## Zr5Ti4Ir4 (I4/m), (101) surface, 7.9 Å film
GGA-PBEsol results
surface energy: 1.94 J/m^2

## Zr3GeN (Cmcm, orthorhombic), Mo at the Zr position (14-fold site), 1 out of 18
mBEEF results
DOS near EF (about ±0.4 eV): 0.434 states/eV per atom

## NbW4 (C2/m), (100) surface, 19.4 Å film
r2SCAN meta-GGA results
work function Φ: 4.38 eV

## Cu2AgLa8(010) surface (C2/m, monoclinic), 7.7-Å-thick slab
HSE06 hybrid DFT results
DOS near EF (about ±0.2 eV): 1.004 states/eV per atom